First-principles data

1. stack of α-In2Se3-type In2S3 (fourfold side down), α-In2Se3-type In2S3 (fourfold side up) and α-In2Se3-type In2S3 (fourfold side up) (bottom to top) in AbBcA BaCcB CbAaC stacking, stacking listed bottom to top, anions in uppercase: r2SCAN+rVV10 (remark: not checked against measurements; rough, as the gap is nearly or fully closed) layer 2 contribution to the CBM (layers counted from the bottom) 5 %, layer 3 contribution to the CBM (layers counted from the bottom) 94 %
2. stack of MoS2, MoS2 and WS2 (bottom to top) in AbA BcB CaC stacking, site order bottom to top, uppercase = anion, coherently strained layers: r2SCAN+rVV10 (remark: not checked against measurements) layer 2 contribution to the CBM (layers counted from the bottom) 0.00 %, layer 3 contribution to the CBM (layers counted from the bottom) 0.00 %
3. van der Waals stack of 3 H-phase MoTe2 sheets in the order AbA, CaC, AbA, stacking listed bottom to top, anions in uppercase: HSE06 on r2SCAN+rVV10 geometries (remark: not checked against measurements) layer 2 contribution to the CBM (layers counted from the bottom) 56 %, layer 3 contribution to the CBM (layers counted from the bottom) 22 %
4. 3-layer stack of InSe in AbbA BaaB AbbA stacking, stacking listed bottom to top, anions in uppercase: HSE06 on r2SCAN+rVV10 geometries (remark: not checked against measurements) layer 2 contribution to the CBM (layers counted from the bottom) 41 %, layer 3 contribution to the CBM (layers counted from the bottom) 30 %
5. a 3-layer stack of WSe2 in AbA CaC AcA stacking, sites lettered from the bottom, anions in capitals: rev-vdW-DF2 with spin-orbit coupling (remark: not checked against measurements) layer 2 contribution to the CBM (layers counted from the bottom) 60 %, layer 3 contribution to the CBM (layers counted from the bottom) 16 %
6. stack of α-In2Se3 (fourfold side down), α-In2Se3 (fourfold side up) and α-In2Se3 (fourfold side down) (bottom to top) in AbBcA BcAaB AbBcA stacking, stacking listed bottom to top, anions in uppercase: HSE06 on r2SCAN+rVV10 geometries (remark: not checked against measurements) layer 2 contribution to the CBM (layers counted from the bottom) 46 %, layer 3 contribution to the CBM (layers counted from the bottom) 41 %
7. single WSe2 layer in the AcA position atop an AbA CaC-stacked MoSe2 homobilayer, site order bottom to top, uppercase = anion, coherently strained layers: rev-vdW-DF2 with spin-orbit coupling (remark: not checked against measurements) layer 2 contribution to the CBM (layers counted from the bottom) 57 %, layer 3 contribution to the CBM (layers counted from the bottom) 17 %
8. stack of α-In2Se3-type Ga2Se3 (fourfold side down), α-In2Se3-type Ga2Se3 (fourfold side up) and α-In2Se3-type Ga2Se3 (fourfold side up) (bottom to top) in AbBcA BaCcB CbAaC stacking, stacking listed bottom to top, anions in uppercase: rev-vdW-DF2 with spin-orbit coupling (remark: not checked against measurements; rough, as the gap is nearly or fully closed) layer 2 contribution to the CBM (layers counted from the bottom) 12 %, layer 3 contribution to the CBM (layers counted from the bottom) 86 %
9. a 3-layer stack of WS2 in AbA BaB AbA stacking, sites lettered from the bottom, anions in capitals: HSE06 on r2SCAN+rVV10 geometries (remark: not checked against measurements) layer 2 contribution to the CBM (layers counted from the bottom) 100 %, layer 3 contribution to the CBM (layers counted from the bottom) 0.00 %
10. a 3-layer stack of WSi2N4 in AbBcBbA CaAbAaC AcCbCcA stacking, sites lettered from the bottom, anions in capitals: rev-vdW-DF2 with spin-orbit coupling (remark: not checked against measurements) layer 2 contribution to the CBM (layers counted from the bottom) 0.00 %, layer 3 contribution to the CBM (layers counted from the bottom) 0.00 %